formula, space group, system, functional, remark, E_a of the net-transport (non-tracer) diffusivity of Si at 300 °C [eV], "log10 D_Si (cm²/s) at 100 °C, net transport, not tracer", "log10 D_Si (cm²/s) at 300 °C, net transport, not tracer", "log10 D_Si (cm²/s) at 400 °C, net transport, not tracer", D_0 of Si for net transport (not tracer diffusion) [cm²/s], activation volume ΔV* of the net-transport diffusion coefficient of Si (not the tracer coefficient) [atomic volumes]
Mo3Si, Pm-3n, 0.2 at% Mo above stoichiometry, r²SCAN + transition-state theory with r²SCAN vibrations, this method missed its lab check on diffusion in compounds; a lower path may exist, 5.61, -78.7, -52.3, -44.9, 0.001, 0.76